Calculated properties

Compound & Space group & experimental value & Theory & Result \\
\hline
TaTi$_6$Zr$_2$ & P3m1, trigonal & - & r²SCAN & largest atomic moment 0.77 μB; magnetisation 0.05 T; size of the spin polarisation at Fermi level 8 % \\
Ag2Se & Cmcm & Ag2Se (P212121): cohesive energy 2.91 eV per atom (heats of formation) & AFQMC on cohesion (with the RPA's size correction) & cohesive energy by AFQMC 2.81 eV per atom; share of the cohesive energy that comes from correlation 55 % \\
AgCuCoF6 & Pc & - & r2SCAN+U & volume 12.9 Å³/atom \\
VCrFeO$_7$ & Cc, monoclinic & - & r2SCAN+U & calculated band gap 2.19 eV \\